LAK on r2SCAN geometries run on R3m InGaZnO4 with 11.1% of the In atoms replaced by Te (1.4×10²¹ cm⁻³), Ga and Zn ordered into separate layers, periodic C1h impurity centers in the neutral charge state, lattice vectors from r2SCAN before doping, SOC off (remark: not checked against measurements; another form is close in energy, and other methods may prefer it) finished: Fermi level above the conduction band edge (undoped host with as many electrons in rigid bands) = 1.309 eV, density of states at the Fermi level (undoped host with as many electrons in rigid bands) = 2.1e+21 per eV per cm³
DFT (r2SCAN) run on Sb-doped cubic SrTiO3 (Pm-3m) with 6.25% of the Ti sites substituted (1.0×10²¹ cm⁻³), periodic neutral impurities, r2SCAN lattice of the undoped host, spin-orbit coupling neglected (remark: not checked against measurements; forms that distort the whole host were lower) finished: Fermi level above the conduction band edge (undoped host with as many electrons in jellium) = 0.153 eV
HSE06 on r2SCAN geometries run on Br:CdS in the wurtzite (P6₃mc) structure at [Br] = 5.5×10²⁰ cm⁻³, i.e. 2.78% of the S sites, neutral dopants in a periodic supercell, lattice constants fixed at the undoped r2SCAN+rVV10 values, without SOC (remark: not checked against measurements) finished: Fermi level above the conduction band edge (undoped host with as many electrons in rigid bands) = 0.954 eV, density of states at the Fermi level (undoped host with as many electrons in rigid bands) = 1.2e+21 per eV per cm³
TASK on r2SCAN geometries run on MgZnO2 in space group Pmc2₁ with 3.12% Ga substitution on the Zn sublattice, 6.6×10²⁰ cm⁻³, neutral dopants arranged periodically in an ordered alloy, fixed undoped r2SCAN cell, without spin-orbit interaction (remark: not checked against measurements) finished: Fermi level above the conduction band edge (undoped host with as many electrons in jellium) = 0.691 eV
LAK on r2SCAN geometries run on cubic SrTiO3 (Pm-3m) with Cl on 4.17% of the O sites (2.1×10²¹ cm⁻³), periodic array of neutral dopants, at the undoped r2SCAN lattice, no spin-orbit coupling (remark: not checked against measurements; forms that distort the whole host were lower; the Fermi level is uncertain) finished: Fermi level above the conduction band edge = 0.191 eV
LAK on r2SCAN geometries run on selenium-doped GaP (F-43m) with a dopant concentration of 7.7×10²⁰ atoms/cm³ (3.12% of the phosphorus replaced), periodic neutral impurities, r2SCAN lattice of the undoped host, spin-orbit coupling neglected (remark: not checked against measurements; the sampled k-points may miss some valleys) finished: Fermi level above the conduction band edge = 0.219 eV
r2SCAN on r2SCAN+rVV10 geometries run on γ-InSe (R3m) doped with Cl on 3.12% of the Se sites (5.3×10²⁰ cm⁻³), bulk layered crystal, ordered array of neutral dopants, site bonded to 3 In in the upper half of its layer (along z), undoped r2SCAN+rVV10 lattice, no SOC (remark: not checked against measurements) finished: Fermi level above the conduction band edge (undoped host with as many electrons in rigid bands) = 0.771 eV, density of states at the Fermi level (undoped host with as many electrons in rigid bands) = 4.9e+21 per eV per cm³
HSE06 on r2SCAN geometries run on I:CdS in the wurtzite (P6₃mc) structure at [I] = 5.5×10²⁰ cm⁻³, i.e. 2.78% of the S sites, neutral dopants in a periodic supercell, lattice constants fixed at the undoped r2SCAN+rVV10 values, without SOC (remark: not checked against measurements) finished: Fermi level above the conduction band edge = 0.966 eV